## Ta3HfO8 (Cmmm)
MACE-MPA-0 (machine-learned potential) results
energy relative to the I4/mmm order: -0.924 meV/atom

## NiCo₂Ru (Cm), under an applied pressure of 8 GPa
PBEsol+DMFT results
computed band gap: 0.00 eV

## AgCaTe₂ (P4/mmm)
TPSS results
computed band gap: 0.00 eV

## C12H36Cl12O6S6Tc3 (P-1), at 3 GPa
LDA results
largest spin moment on one atom: 2.118 μB

## Ru2Co4PtGeSi4 (I4mm)
r²SCAN results
remark: doubtful: it includes the strain energy of another functional's geometry
formation energy: -0.32 eV per atom

## Mn₂ZnGeO₆ (R3)
GGA-PBEsol results
volume: 9.9 Å³ per atom

## PdNiAg₂Cs₂Se₄ (Pmm2)
GGA-PBEsol results
computed band gap: 0.00 eV

## AlGa₄Co₅ (P4/mmm), -0.75% uniaxial deformation along [110]
GGA-PBEsol results
energy relative to the unstrained cell: 0.426 meV/atom
uniaxial stress, positive in tension: -1.645 GPa

## SnKCs₂OF₅ (I4mm)
HSE results
bulk modulus: 29 GPa

## CdAuP (P63/mmc)
r²SCAN results
formation energy: 0.10 eV per atom

## SnAl₂GeSb₂Te₈ (Pm)
SevenNet-0 (machine-learned potential) results
remark: doubtful: it includes the strain energy of another functional's geometry
formation energy: -0.25 eV per atom

## CaIrIn2 (Cmcm)
GGA-PBEsol results
formation energy: -0.45 eV per atom

## Fe₆TiGe₄Si₂ (P6/mmm), +3% uniaxial deformation along [11̄00]
r²SCAN results
remark: doubtful: this method may have relaxed the cell to another structure than the given one
volume: 13.4 Å³ per atom

## InMnGaCl6 (P312), no spin
vdW-DF-C09 results
remark: doubtful: it includes the strain energy of another functional's geometry
energy relative to the ferromagnetic start: 1524 meV per Mn atom

## GaPd₆Mg (P4/mmm)
GGA-PBEsol results
formation energy: -0.46 eV per atom

## Sb₄SSe₅ (C2/m)
PET-OMat-S (machine-learned potential) results
shear modulus (Hill average): 14.22 GPa
Young's modulus (Hill average): 35.64 GPa
Poisson's ratio (Hill average): 0.253
longitudinal speed of sound in a polycrystal: 2.903 km/s
transverse speed of sound in a polycrystal: 1.669 km/s
elastic Debye temperature: 178.2 K

## Cd₅BeTe₆ (P3m1)
r²SCAN results
formation energy: -0.49 eV per atom

## CaTiIrAl (F-43m)
r²SCAN results
shear modulus (Hill average): 50.26 GPa
Young's modulus (Hill average): 133.7 GPa
elastic constant C11: 199.1 GPa
elastic constant C12: 97.44 GPa
elastic constant C44: 49.89 GPa

## Al₇PAs₂Sb₄ (R3m), under an applied pressure of 2 GPa
r²SCAN results
electron effective mass: 0.20 electron masses

## Cu₂BiLaO₄ (P3̄m1), keeping the LaYCu₂O₄ lattice
DSH results
computed smallest direct gap: 4.113 eV

## LiF₂H (R3̄m), +4.5% equibiaxial strain in (112̄0)
HSEsol results
computed smallest direct gap: 10.14 eV

## SnFe₂Zr (Fm3̄m)
GGA-PBEsol results
bulk modulus: 190 GPa

## AlMg₈ (I4/mmm)
rev-vdW-DF2 results
density of states within about 0.2 eV of the Fermi level: 0.396 states/eV per atom

## C₇H₇NO₂Te₄ (P2₁/c)
r2SCAN+D3(BJ) results
volume: 14.5 Å³ per atom

## Al₄GaInSb₄P₂ (Cm)
HSE results
computed band gap: 0.78 eV

## phosphorus trifluoride (P6₃)
DD-r2SCANH results
computed smallest direct gap: 11.01 eV

## Cu2InBS4 (I-4)
evGW0@r2SCAN results
computed band gap: 1.97 eV

## Ni₁₂PdFe₃ (P4/mmm)
GGA-PBEsol results
remark: without LO-TO splitting
highest zone-center phonon: 293 cm⁻¹

## gadolinium titanate (C2/m)
rigid-ion Morse (force field) results
lowest optical phonon at the zone centre (negative if imaginary): 101.8 cm⁻¹

## MgMn3SeTe3 (Amm2)
HSE results
remark: not the ground state
largest spin moment on one atom: 4.568 μB

## PtCr₂WP (P4/mmm)
GGA-PBEsol results
density of states within about 0.4 eV of the Fermi level: 1.190 states/eV per atom
shear modulus (Hill average): 57.91 GPa
Young's modulus (Hill average): 154.4 GPa
highest zone-centre vibration of the computed cell: 658.8 cm⁻¹
largest spin moment on one atom: 1.559 μB
Poisson's ratio (Hill average): 0.334

## La2CoGa8 (P4/mmm), +2% uniaxial strain along [100], other dimensions held
GGA-PBEsol results
density of states within about 0.4 eV of the Fermi level: 0.419 states/eV per atom
energy relative to the unstrained cell: 3.805 meV/atom
uniaxial stress, positive in tension: 2.955 GPa